DFT results

Ni8Ga2Si (space group C2/m) / r2SCAN / interband part of Im ε(ω) at a photon energy of 3 eV: 8.2 / interband part of Im ε(ω) at a photon energy of 5 eV: 8.5
Ti2Zn2Ga (space group No. 65) / r2SCAN / interband part of Im ε(ω) at a photon energy of 0.5 eV: 47 / interband part of Im ε(ω) at a photon energy of 0.75 eV: 51 / interband part of Im ε(ω) at a photon energy of 1 eV: 47 / interband part of Im ε(ω) at a photon energy of 1.25 eV: 34 / interband part of Im ε(ω) at a photon energy of 1.5 eV: 26 / interband part of Im ε(ω) at a photon energy of 2 eV: 16
Ni2RhInB (space group P4/mmm) / r2SCAN / interband part of Im ε(ω) at a photon energy of 3 eV: 6.9 / interband part of Im ε(ω) at a photon energy of 5 eV: 8.0
TaCo3B2 (space group No. 191) / r2SCAN / interband part of Im ε(ω) at a photon energy of 3 eV: 15 / interband part of Im ε(ω) at a photon energy of 5 eV: 7.2
TiPtCuAu (space group No. 119) / r2SCAN / interband part of Im ε(ω) at a photon energy of 3 eV: 23 / interband part of Im ε(ω) at a photon energy of 5 eV: 6.8
Ca5Ni15B4 (space group No. 194) / r2SCAN / interband part of Im ε(ω) at a photon energy of 0.5 eV: 84 / interband part of Im ε(ω) at a photon energy of 0.75 eV: 62 / interband part of Im ε(ω) at a photon energy of 1 eV: 39 / interband part of Im ε(ω) at a photon energy of 1.25 eV: 31 / interband part of Im ε(ω) at a photon energy of 1.5 eV: 26 / interband part of Im ε(ω) at a photon energy of 2 eV: 18
TiIrSi (space group No. 189) / r2SCAN / interband part of Im ε(ω) at a photon energy of 0.5 eV: 46 / interband part of Im ε(ω) at a photon energy of 0.75 eV: 31 / interband part of Im ε(ω) at a photon energy of 1 eV: 26 / interband part of Im ε(ω) at a photon energy of 1.25 eV: 26 / interband part of Im ε(ω) at a photon energy of 1.5 eV: 26 / interband part of Im ε(ω) at a photon energy of 2 eV: 24
La4As3F (space group No. 65) / r2SCAN+rVV10 / interband part of Im ε(ω) at a photon energy of 0.5 eV: 31 / interband part of Im ε(ω) at a photon energy of 0.75 eV: 11 / interband part of Im ε(ω) at a photon energy of 1 eV: 4.2 / interband part of Im ε(ω) at a photon energy of 1.25 eV: 2.2 / interband part of Im ε(ω) at a photon energy of 1.5 eV: 2.0 / interband part of Im ε(ω) at a photon energy of 2 eV: 4.0
Sr2MgZnBi4 (space group No. 119) / r2SCAN+rVV10 / interband part of Im ε(ω) at a photon energy of 3 eV: 18 / interband part of Im ε(ω) at a photon energy of 5 eV: 7.9
AuSb2As (space group No. 25) / r2SCAN / interband part of Im ε(ω) at a photon energy of 0.5 eV: 51 / interband part of Im ε(ω) at a photon energy of 0.75 eV: 87 / interband part of Im ε(ω) at a photon energy of 1 eV: 74 / interband part of Im ε(ω) at a photon energy of 1.25 eV: 40 / interband part of Im ε(ω) at a photon energy of 1.5 eV: 40 / interband part of Im ε(ω) at a photon energy of 2 eV: 37
ThAs2 (space group Pnma) / r2SCAN / interband part of Im ε(ω) at a photon energy of 0.5 eV: 9.2 / interband part of Im ε(ω) at a photon energy of 0.75 eV: 10 / interband part of Im ε(ω) at a photon energy of 1 eV: 13 / interband part of Im ε(ω) at a photon energy of 1.25 eV: 16 / interband part of Im ε(ω) at a photon energy of 1.5 eV: 18 / interband part of Im ε(ω) at a photon energy of 2 eV: 20
β-RhBi2 / r2SCAN+rVV10 / interband part of Im ε(ω) at a photon energy of 3 eV: 17 / interband part of Im ε(ω) at a photon energy of 5 eV: 8.8